CAN-type SiO2 at 480 K and 8 bar | PBE-D3(BJ) | energy relative to the quartz analog 10.4 kJ/mol per T
SiGeO4-STF at T = 345 K and P = 6 bar | PBE-D3(BJ) | energy relative to the quartz analog 17.8 kJ/mol per T
LAU-type GeO2 at 194 K and 1 bar | PBE-D3(BJ) | energy relative to the quartz analog 13.6 kJ/mol per T
cancrinite-type AlPO4 at 8 bar and 300 K | PBE-D3(BJ) | energy relative to the quartz analog 10.4 kJ/mol per T
GaPO4 with the LAU topology at 380 K and 3 bar | PBE-D3(BJ) | energy relative to the quartz analog 11.9 kJ/mol per T
GME-type BPO4 at 310 K and 6 bar | PBE-D3(BJ) | energy relative to the quartz analog 11.3 kJ/mol per T